DFT results

1. monoclinic C4H2N2S4 (P21/c), under 4.5 GPa pressure: r2SCAN+rVV10 density of states N(E) averaged over approximately EF ± 0.4 eV 0.155 states/eV per atom